Calculations on ScInN2 (P4/mmm) (+1% uniaxial strain along [001]) with PBE (remark: without LO-TO splitting) yield a highest-frequency Γ mode without LO–TO splitting of 483 cm-1.

Calculations on Ta2NbWS8 (P-1) with PET-MAD-S 1.6 (machine-learned potential) (remark: without LO-TO splitting) yield a highest-frequency Γ mode without LO–TO splitting of 445 cm-1.

With MACE-MPA-0 (machine-learned potential), we obtain for MnPtAgPb (F-43m) (remark: without LO-TO splitting) a highest-frequency Γ mode without LO–TO splitting of 131 cm-1.

With PBEsol, we obtain for InGa3Al2P6 (P-4m2) (remark: without LO-TO splitting) a highest-frequency Γ mode without LO–TO splitting of 457 cm-1.